* tetragonal ordered Zr₀.₅Ti₀.₅AgCuIn (No. 115): AM05 E_f -0.12 eV/atom
* trigonal calcium indium iron fluoride (CaInFeF₆) (No. 156): r2SCAN+rVV10 E_f -2.87 eV/atom
* orthorhombic ordered In₀.₈Ga₀.₂As₀.₂P₀.₈ (No. 44): hybrid DFT (HSE06) (remark: doubtful: it includes the strain energy of another functional's geometry) E_f -0.35 eV/atom
* Pb3SnS2Se2 (Cmmm): DFT (r2SCAN) E_f -0.60 eV/atom
* monoclinic scandium bismuth sulfide (ScBiS₂) (No. 15): hybrid DFT (HSE06) (remark: doubtful: it includes the strain energy of another functional's geometry) E_f -1.39 eV/atom
* hexagonal potassium aluminate (No. 194): DFT (LDA) E_f -2.74 eV/atom [experimental value: KAlO2 (Pbca): formation enthalpy = -1141 kJ/mol (298 K)]
* HfTi2Pt9 (P-3m1): vdW-DF-C09 (remark: doubtful: it includes the strain energy of another functional's geometry) E_f -0.96 eV/atom
* monoclinic ordered Ge₁.₅Sn₁.₅C (No. 8): BLYP E_f 0.61 eV/atom
* Sr2ZrTiO6 (Pm): DFT (r2SCAN) E_f -3.40 eV/atom
* cubic rubidium hexafluorozirconate (No. 225): hybrid DFT (HSE06) E_f -3.52 eV/atom
* trigonal hafnium tantalum niobium carbide (HfTaNbC₃) (No. 156): DFT-PBEsol E_f -0.80 eV/atom
* trigonal TiPt₂S₂Se₄ (No. 156): rVV10 E_f -0.65 eV/atom
* cubic calcium aluminum fluoride (CaAlF₆) (No. 225): PET-MAD-S 1.6 (machine-learned potential) E_f -3.43 eV/atom
* tetragonal LaMn₂AlGaSi (No. 99): MS-PBEl (remark: doubtful: it relaxed to a cell whose proportions differ from the given one's by over 8%) E_f -0.27 eV/atom
* orthorhombic intermetallic TiNi₅ (No. 65): DFT-PBEsol E_f -0.32 eV/atom
* triclinic CuAgSe₄O₁₀ (No. 2): r2SCAN+D4 E_f -0.72 eV/atom
* BaSr2SnC (P4/mmm): hybrid DFT (HSE06) E_f 0.05 eV/atom
* Dy2Ni2Te (P-6m2): PET-OMat-S (machine-learned potential) E_f -0.82 eV/atom
* tetragonal intermetallic HfZrRuZn (No. 139): hybrid DFT (HSE06) E_f -0.56 eV/atom
* rhombohedral CuSnGe₂O₆ (No. 146): DFT (r2SCAN) (remark: doubtful: it includes the strain energy of another functional's geometry) E_f -1.39 eV/atom
* monoclinic Ca₆Se₃S₂ (No. 12): MACE-MPA-0 (machine-learned potential) E_f -1.83 eV/atom
* HfNbSnC (P-3m1): DFT (r2SCAN) E_f -0.69 eV/atom
* monoclinic ordered In₀.₅Al₀.₂₅Ga₀.₂₅Te (No. 5): AM05 E_f -0.25 eV/atom
* hexagonal WNbS₂Se₂ (No. 187): optB88-vdW E_f -0.88 eV/atom